First-principles data

compound; method; remark; Γ_hop per path in the easiest direction at 25 °C [s⁻¹]; Γ_hop per path in the easiest direction at 100 °C [s⁻¹]; Γ_hop per path in the easiest direction at 250 °C [s⁻¹]; Γ_hop per path in the easiest direction at 400 °C [s⁻¹]
Cu monomer on a pseudomorphic Zn monolayer supported on Cu(111); transition-state theory on r2SCAN+rVV10; "not checked against measurements; the added element's arrangement is assumed; only a scale, as the barrier is under 3 kT"; 1e+12; 1.2e+12; 1.3e+12; 1.4e+12